Computed values

LDA predicts that YIn4N5 (I4/m) has a directionally averaged hole effective mass (harmonic mean) of 0.551 m_e. PET-OMat-S (machine-learned potential) predicts that Ti4NiCu3Al4 (Pm) (-0.75% biaxial strain in the (001) plane) has a strain energy of 1.305 meV/atom and a mean in-plane normal stress in the tension-positive convention of -1.960 GPa.